Calculated properties

[HSE06] Sc3Co6ZnIn2 (space group C2/m): formation energy per atom = 0.04 eV atom⁻¹
[r²SCAN] wurtz-stannite Ag2CdSiS4, +1.2% (010) biaxial strain: static dielectric constant = 8.9
[PBEsol] Rb2Ca2PAs (space group P4mm): computed direct band gap = 1.619 eV
[r²SCAN] Mg7Sn (space group P-6m2) (remark: doubtful: the k-mesh, or the interpolation on it, may be too coarse): DOS within ~0.2 eV of E_F = 0.455 states/eV per atom
[HSE06] SrPbSO6 (space group P312), constrained to the CaPbSO6 lattice: lowest zone-centre optic mode frequency (negative when imaginary) = 22.66 cm⁻¹
[SevenNet-l3i5 (machine-learned potential)] SnGe4Se4Te (space group R3m), -0.75% (0001) biaxial strain: E(ε) − E(0) = 0.554 meV per atom, average of the two in-plane principal stresses (tension taken as positive) = -0.459 GPa
[PBEsol] La2Fe2Al2C (space group C2/m): mean atomic volume = 18.1 Å3/atom
[mBEEF] Ba4SbTe2Cl (space group I4/mmm): hole eff. mass (directional harmonic avg.) = 0.478 m0